We ran RPBE//rev-vdW-DF2 on SiCl4 adsorbed on Rh(100) (remark: the same calculation in rev-vdW-DF2 missed its lab check) and found that its adsorption energy ΔE_ads (exothermic negative) is 0.52 eV and its ΔE_form with HCl, SiH4 and H2 gases as the energy reference is -2.23 eV. When Ti(NMe2)4 adsorbed on chlorinated rutile TiO2(110), with 2.6 terminal Cl and 2.6 bridging Cl per nm² (coverage 0.87 per nm², intact) is calculated with rev-vdW-DF2//r²SCAN+rVV10 (remark: not checked against measurements; its spin isn't that in which it was relaxed; the gap nearly closes, so it's sensitive to the cell and method; depends on the slab's thickness), the adsorbate binding energy Eb (more negative = stronger binding) is -1.06 eV. We ran r²SCAN+rVV10//rev-vdW-DF2 on Mo(N(CH3)2)4 adsorbed on Mo(321) precovered with 6.6 CO per nm² (1.67 nm² cell) (remark: the same calculation in rev-vdW-DF2 missed its lab check on clean surfaces; the layer rearranges into a higher form than its reference, and a lower one may exist) and found that its adsorption energy ΔE_ads (exothermic negative) is -3.00 eV. When SiF2I2 adsorbed on Co/Si-terminated CoSi2(110) is calculated with r²SCAN+rVV10//rev-vdW-DF2 (remark: the same calculation in rev-vdW-DF2 missed its lab check), the adsorption energy ΔE_ads (exothermic negative) is -0.89 eV and the reaction energy of formation from gaseous HF, SiH4, HI and H2 is -4.88 eV. When CO2 adsorbed on the Ir(211) surface precovered with 9.1 × 10^14 CO/cm² (A = 1.09 nm²) is calculated with r²SCAN+rVV10//rev-vdW-DF2 (remark: the same calculation in rev-vdW-DF2 missed its lab check on clean surfaces), the adsorption energy ΔE_ads (exothermic negative) is -0.29 eV. We ran optB88-vdW//rev-vdW-DF2 on Al(CH3)2Cl adsorbed on Al/Ni-terminated NiAl(110) precovered with 1.2 iPr-dad per nm² (1.64 nm² cell, iPr-dad: 1,4-diisopropyl-1,4-diazabutadiene) (remark: the same calculation in rev-vdW-DF2 missed its lab check on clean surfaces) and found that its adsorption energy ΔE_ads (exothermic negative) is -1.51 eV. When atomic Br adsorbed on Si-terminated Mo3Si(110) precovered with 14.8 Si per nm² (A = 1.35 nm²) is calculated with r²SCAN+rVV10//rev-vdW-DF2 (remark: the same calculation in rev-vdW-DF2 missed its lab check on clean surfaces; the surface itself rearranges; the layer has a lower arrangement that the search missed), the adsorption energy ΔE_ads (exothermic negative) is -2.86 eV and the change in E_ads with respect to the pristine surface (positive = less strongly bound) is 0.11 eV. We ran RPBE//rev-vdW-DF2 on CH3CH(CH3)OH adsorbed on Ru(0001) precovered with 11.8 F per nm² (1.02 nm² cell) (remark: the same calculation in rev-vdW-DF2 missed its lab check on clean surfaces) and found that its adsorption energy ΔE_ads (exothermic negative) is -0.43 eV and its change in E_ads with respect to the pristine surface (positive = less strongly bound) is -0.41 eV. We ran ωB97M-V//r²SCAN+rVV10 on acetic acid adsorbed on Ge(100)-(2×1), with one SH and one H on each dimer, and every SH on the same side of the row (associative (non-dissociative) adsorption at 0.78 nm⁻²) (remark: not checked against measurements) and found that its adsorbate binding energy Eb (more negative = stronger binding) is -0.62 eV. We ran ωB97M-V//r²SCAN+rVV10 on ZrCl4 adsorbed on β-Si3N4(0001) with 6.0 Si-H and 6.0 NH per nm² (coverage 0.67 per nm², intact) (remark: not checked against measurements) and found that its adsorbate binding energy Eb (more negative = stronger binding) is -0.75 eV. We ran optB88-vdW//rev-vdW-DF2 on cyclo-CH(CH2CH3)CH2CH2CH2CH2 adsorbed on the Al/Ru-terminated RuAl(110) surface (remark: the same calculation in rev-vdW-DF2 missed its lab check) and found that its adsorption energy ΔE_ads (exothermic negative) is -1.08 eV and its E_form using CH4 gas and H2 gas as references is 3.57 eV. When acetylacetone (enol) adsorbed on hydroxylated monoclinic ZrO2(001), with 7.5 bridging OH per nm² (associative (non-dissociative) adsorption at 0.93 nm⁻²) is calculated with r²SCAN+rVV10 (remark: not checked against measurements; at best metastable, as a reacted form is lower in r2SCAN+rVV10), the adsorbate binding energy Eb (more negative = stronger binding) is -1.12 eV. We ran rev-vdW-DF2 on Cl adsorbed at the Ni termination of δ-Ni2Si(100) (b < a < c axis convention) in the presence of 7.6 pre-adsorbed CH3 per nm² (A = 1.05 nm²) (remark: this method missed its lab check on clean surfaces; the layer rearranges into a higher form than its reference, and a lower one may exist; the search may have missed a lower arrangement of the layer) and found that its adsorption energy ΔE_ads (exothermic negative) is -2.58 eV and its change in E_ads with respect to the pristine surface (positive = less strongly bound) is 0.99 eV. When the Co(CO)4 adsorbate on the CoAl(110) slab with mixed Al–Co termination and a pre-existing adlayer of 3.3 C2H5 units per nm² (A = 0.91 nm²) is calculated with rev-vdW-DF2 (remark: this method missed its lab check on clean surfaces; it may split as it lands), the adsorption energy ΔE_ads (exothermic negative) is -4.13 eV. When Al(MeCp)I2 adsorbed on Al-terminated D023-ZrAl3(110) is calculated with optB88-vdW//rev-vdW-DF2 (remark: the same calculation in rev-vdW-DF2 missed its lab check; some starts fell apart, so it may be short-lived), the adsorption energy ΔE_ads (exothermic negative) is -2.51 eV and the E_form using solid Al and CH4, HI and H2 gases as references is 1.61 eV. We ran rev-vdW-DF2 on Si2H6 adsorbed on the Ru/Si-terminated (110) facet of RuSi with CsCl-type structure at an F precoverage of 12.3 per nm² (A = 0.97 nm²) (remark: this method missed its lab check on clean surfaces; the surface itself rearranges; the layer rearranges into a lower form than its reference; an adsorbed state may be short-lived; it may split as it lands; the layer has a lower arrangement that the search missed; may include a further rebuilding of the surface) and found that its adsorption energy ΔE_ads (exothermic negative) is -0.46 eV. We ran r²SCAN+rVV10//rev-vdW-DF2 on Al(N(CH3)2)3 adsorbed on Al-terminated θ-CuAl2(001) precovered with 2.2 dmap per nm² (1.83 nm² cell, dmap: 1-dimethylamino-2-propoxide) (remark: the same calculation in rev-vdW-DF2 missed its lab check on clean surfaces; the layer rearranges into a higher form than its reference, and a lower one may exist) and found that its adsorption energy ΔE_ads (exothermic negative) is -1.52 eV and its change in E_ads with respect to the pristine surface (positive = less strongly bound) is 1.40 eV. We ran r²SCAN+rVV10//rev-vdW-DF2 on HI adsorbed on η2-CuAl(001) terminated by Al and Cu (axes b < c < a) (remark: the same calculation in rev-vdW-DF2 missed its lab check; some starts fell apart, so it may be short-lived) and found that its adsorption energy ΔE_ads (exothermic negative) is -0.38 eV. We ran r²SCAN+rVV10//rev-vdW-DF2 on TaF5 adsorbed on Si-terminated TaSi2(10-12) precovered with 6.5 CH3 per nm² (1.53 nm² cell) (remark: the same calculation in rev-vdW-DF2 missed its lab check on clean surfaces; the surface itself rearranges) and found that its adsorption energy ΔE_ads (exothermic negative) is -0.66 eV. When hexafluoroacetylacetone (enol) adsorbed on hydroxylated bixbyite In2O3(111), with 3.4 bridging OH per nm² (associative (non-dissociative) adsorption at 0.56 nm⁻²) is calculated with RPBE-D3//r²SCAN+rVV10 (remark: not checked against measurements; at best metastable, as a reacted form is lower in r2SCAN+rVV10), the adsorbate binding energy Eb (more negative = stronger binding) is -0.43 eV. We ran r²SCAN+rVV10 on AlEt3 adsorbed on hydroxylated bixbyite Y2O3(111), with 3.1 bridging OH per nm² (coverage 0.52 per nm², intact) (remark: not checked against measurements; counts from the monomer, though the vapour can be largely dimers) and found that its adsorbate binding energy Eb (more negative = stronger binding) is -2.91 eV. When F-precovered (13.2 atoms/nm²), Si-terminated C54-TiSi2(111) with adsorbed TiF4 (A = 1.36 nm²) is calculated with r²SCAN+rVV10//rev-vdW-DF2 (remark: the same calculation in rev-vdW-DF2 missed its lab check on clean surfaces; the surface itself rearranges; the layer rearranges into a lower form than its reference; an adsorbed state may be short-lived; the layer has a lower arrangement that the search missed; the search may have missed a lower arrangement of the layer; may include a further rebuilding of the surface; the layer is metastable), the adsorption energy ΔE_ads (exothermic negative) is -0.41 eV and the change in E_ads with respect to the pristine surface (positive = less strongly bound) is -0.13 eV. We ran rev-vdW-DF2//r²SCAN+rVV10 on acetylacetone (enol) adsorbed on AlN(10-10), with one NH2 on each top Al and one H on each top N (associative (non-dissociative) adsorption at 1.08 nm⁻²) (remark: not checked against measurements; at best metastable, as a reacted form is lower in r2SCAN+rVV10) and found that its adsorbate binding energy Eb (more negative = stronger binding) is -0.45 eV. When Ti(NMe2)4 adsorbed on hydroxylated rutile SnO2(110), with 4.7 terminal OH and 4.7 bridging OH per nm² (associative (non-dissociative) adsorption at 0.78 nm⁻²) is calculated with HSE06-D3//r²SCAN+rVV10 (remark: not checked against measurements; the gap nearly closes, so it's sensitive to the cell and method; depends on the slab's thickness; at best metastable, as a reacted form is lower in r2SCAN+rVV10), the adsorbate binding energy Eb (more negative = stronger binding) is -0.91 eV.